Calculated properties

| crystal | symmetry | system | theory | remark | result |
|---|---|---|---|---|---|
| TiNb₆Ga | Amm2, orthorhombic | - | r2SCAN+rVV10 | - | density of states N(E) averaged over approximately E_F ± 0.4 eV 0.990 states/eV per atom |
| Sr₂MoAlO₆ | Fm-3m, cubic | neutral O self-interstitial, 40-site supercell | r2SCAN | - | density of states N(E) averaged over approximately E_F ± 0.4 eV 0.191 states/eV per atom; electron spin polarization in an energy window around E_F 75.23 %; net spin magnetization integrated over the cell 2 Bohr magnetons; maximum local spin moment 0.526 Bohr magnetons |
| V₁₅Co | Cmmm, orthorhombic | - | HISS | - | density of states N(E) averaged over approximately E_F ± 0.4 eV 1.032 states/eV per atom |
| Hf3ZrTiN5 | R3m | B substituting for N (site 2 of 5), 1 in 20 | PBEsol | - | density of states N(E) averaged over approximately E_F ± 0.4 eV 0.318 states/eV per atom |
| Zr₆AlO | R-3, rhombohedral | - | BEEF-vdW | - | density of states N(E) averaged over approximately E_F ± 0.4 eV 0.950 states/eV per atom |
| cubic perovskite strontium ferrate(IV) | - | - | r2SCAN+rVV10 | doubtful | density of states N(E) averaged over approximately E_F ± 0.4 eV 0.154 states/eV per atom; electron spin polarization in an energy window around E_F -0.92 % |
| NbWMo2 | F-43m | - | HSE06 | doubtful | density of states N(E) averaged over approximately E_F ± 0.4 eV 0.421 states/eV per atom |
| CaPdAl₂Ge | Fmm2, orthorhombic | - | HSE06 | - | density of states N(E) averaged over approximately E_F ± 0.4 eV 0.188 states/eV per atom |
| CuMn₅S₈ | F-43m, cubic | neutral S vacancy (next to 1 Cu and 3 Mn), 28-site supercell | HSE06 | - | density of states N(E) averaged over approximately E_F ± 0.4 eV 0.231 states/eV per atom; electron spin polarization in an energy window around E_F 99.11 %; net spin magnetization integrated over the cell 22 Bohr magnetons; maximum local spin moment 3.886 Bohr magnetons |
| YbCuSb | Cmc21 | Sn substituting for Sb, 1 in 8 | HSE06 | - | density of states N(E) averaged over approximately E_F ± 0.4 eV 0.175 states/eV per atom |
| HfTaIr₆ | Fm-3m, cubic | - | PBEsol | - | density of states N(E) averaged over approximately E_F ± 0.4 eV 0.537 states/eV per atom; isotropic shear modulus μ (Hill approximation) 201.3 GPa; Young's modulus (Voigt–Reuss–Hill average) 503.3 GPa; frequency of the highest optical mode at Γ in the computed cell 216.8 1/cm; mixing enthalpy with respect to Pm-3m TaIr₃ and Pm-3m HfIr₃ -11.52 meV/atom; isotropic Poisson ratio (VRH) 0.250 |
| Pt3Al | P4/mbm | V substituting for Pt (site 1 of 3), 1 in 24 | PBEsol | doubtful: the cell's symmetry or starting geometry may have kept it from a lower structure | density of states N(E) averaged over approximately E_F ± 0.4 eV 0.561 states/eV per atom; electron spin polarization in an energy window around E_F 13.15 %; net spin magnetization integrated over the cell 0.673 Bohr magnetons; maximum local spin moment 0.803 Bohr magnetons |
| Ba₂ZnGa₃Al₄ | P-4m2, tetragonal | neutral antisite Al on the Ga sublattice (4-fold site), 30-site supercell | optPBE-vdW | - | density of states N(E) averaged over approximately E_F ± 0.4 eV 0.302 states/eV per atom |
| Ti₅PtZn₂ | C2/m, monoclinic | substitutional Ga on the Zn site, site fraction 1/8 | r2SCAN | - | density of states N(E) averaged over approximately E_F ± 0.4 eV 1.085 states/eV per atom |
| LiBa₃Nb₂O₉ | P-3m1, trigonal | neutral antisite Li on the Nb sublattice, 30-site supercell | HSE03 | - | density of states N(E) averaged over approximately E_F ± 0.4 eV 0.650 states/eV per atom |
| Mg₃La₃AuIn₂ | P31m, trigonal | neutral La vacancy, 27-site supercell | r2SCAN | - | density of states N(E) averaged over approximately E_F ± 0.4 eV 0.830 states/eV per atom |